DFT results

HfTi3C3Si (R3m) by SOGGA => density of states within about 0.2 eV of the Fermi level 0.289 states/eV per atom
trigonal Cu<sub>5</sub>AgRu<sub>2</sub> (P3m1) by LAK => density of states within about 0.2 eV of the Fermi level 0.742 states/eV per atom